Calculated properties

crystal	case	functional	remark	result
Mo interstitial in a-GeSe$_2$	Fermi level at mid-gap	DFT (r2SCAN)	not checked against measurements; a learned potential made the glass; no lower charge was tried; the guest binds to a flaw of the glass in some cells	lowest-energy charge state 0.00 e
the Σ9 (110) twist grain boundary in bcc Nb	-	PBEsol + Landauer transport	the same calculation in r2SCAN missed its lab check	area-specific resistance 0.671 fΩ m²; average electron reflection coefficient 55.9 %; Landauer–Büttiker conductance per unit area 0.8325 ×10¹⁵ S/m²